DFT results

1. aluminum-doped 4H-SiC with a doping concentration of 10^17.8 cm⁻³, annealed at 1200 °C after growth at 1600 °C, an anion share of 1 and a hydrogen pressure of 10^−1 bar: HSE06 with charged-cell correction (remark: hydrogen from H2 or its compound with the anion, whichever gives it the lower chemical potential) acceptor level 0.213 eV
2. c-GaN:Mg ([Mg] = 10^16 cm⁻³, growth temperature 1000 °C, anion share 1): HSE (33% exact exchange) acceptor level 0.351 eV